formula	symmetry	system	functional	remark	result
Ti3MoRu2	P4/mmm	Au substituting for Ru, 1 in 8	r²SCAN	-	electronic density of states near the Fermi level (within about 0.4 eV) 0.640 states/eV per atom
(001)-oriented BaCa2Sn surface	#63	13.5 Å thick film	HSE06	doubtful: it includes the strain energy of another functional's geometry	surface formation energy 0.61 J/m^2
Ca3Ag3AsSb2	P-62m	(10-10) surface, 12.7 Å film	HSEsol	doubtful: it includes the strain energy of another functional's geometry	surface formation energy 0.90 J/m^2
Hf2V3Fe	#166	Zr dopant on a Hf site, 1 out of 8	LAK	-	electronic density of states near the Fermi level (within about 0.4 eV) 0.993 states/eV per atom